Computed values

compound; space group; system; functional; remark; result
BaSbAsO6; P312; -; r2SCAN+rVV10; doubtful: it includes the strain energy of another functional's geometry; formation enthalpy -2.04 eV/atom
monoclinic SrZrO3 (strontium zirconium oxide); C2/c, monoclinic; (001) slab, d_slab = 11.1 Å; PBEsol; -; EA 1.81 eV
tetragonal Rb2CaCl2I2; I4/mmm, tetragonal; -; PBEsol; -; computed E_gap 4.10 eV
monoclinic Au7AgIn2Sn2 intermetallic; C2/m, monoclinic; Sb_{Sn} defect, 1 of 4 replaced; r2SCAN; doubtful; near-Fermi-level density of states (DOS, window half-width ≈ 0.4 eV) 0.338 states/eV per atom
Y6GeP2Se3; P-1; neutral P-on-Se antisite (site 2 of 2), 36-atom cell; HSE06; -; near-Fermi-level density of states (DOS, window half-width ≈ 0.4 eV) 0.227 states/eV per atom
monoclinic Mg2ZrTiO6 (magnesium zirconium titanium oxide); P21/c, monoclinic; -; r2SCAN; -; hole conductivity effective mass (directional harmonic mean) 0.820 m₀
monoclinic SrMg5Sn2O (strontium magnesium tin oxide); Cm, monoclinic; -; HSE06; -; computed E_gap 0.00 eV
monoclinic BaIn2O4 (barium indium oxide); P21/m, monoclinic; -; r2SCAN; -; "strong-absorption onset (α = 10 μm⁻¹) 3.920 eV; 589 nm reflectivity 11.61 %; refractive index at 589 nm 2.034; optical constant k at λ = 589 nm 0.000; refractive index at 193 nm 2.045; optical constant k at λ = 193 nm 0.604"